{"formula": "Ta3NaLi2O9", "sg": "P-3m1", "xc": "DFT-PBEsol", "energy of formation [eV/atom]": -2.6}
{"formula": "SnZn3Te4", "sg": "I-42m", "xc": "DFT-r2SCAN", "volume [Å³/atom]": 32}